Cs2CaMgBi2 (P-4m2)
functional: DFT-PBEsol
mean electron mass: 0.11 m_e

MoSSe (R3m), free-standing 2D crystal, 4-layer slab
functional: HSE06+D3
remark: doubtful
mean electron mass: 0.64 m_e

strontium scandium bismuth oxide (Sr2ScBiO6) (R-3)
functional: DFT-r2SCAN
mean electron mass: 0.62 m_e

Ca6SnSiNF (F-43m)
functional: r2SCAN+SOC
mean electron mass: 0.08 m_e